DFT results

HSE06 on r²SCAN geometries predicts that a Zn atom (bonded to 4 O and 1 H; to 4 O without the defect; 1.74 Å from the defect) at interstitial H (charge -1; as H on metal; nearest metals Zn at 1.7 Å, Zn at 1.7 Å, Zn at 2.2 Å, Zn at 2.8 Å and Zn at 3.4 Å) in a-GaZnO (Ga:Zn = 1:5) (remark: such values missed their lab check; a learned potential made the glass; usually not the lowest form at this charge) has a ⁶⁷Zn quadrupolar coupling constant C_Q of 14.0 MHz.